Simulation summary

| Formula | Symmetry | Functional | Absorption threshold for vertical transitions at α = 1 μm⁻¹ [eV] | Calculated absorption threshold measured from the band-gap energy [eV] | Absorption threshold for vertical transitions at α = 10 μm⁻¹ [eV] | Linear absorption coefficient (direct transitions, 589 nm) [per μm] | Theoretical maximum power conversion efficiency of a 0.5 μm thick solar cell from direct absorption [%] |
|---|---|---|---|---|---|---|---|
| As$_2$H$_2$KO$_8$Sc | C2/c | r²SCAN shifted to the HSE06 gap | 6.55 | 0.40 | 6.98 | 0.00 | 0.0 |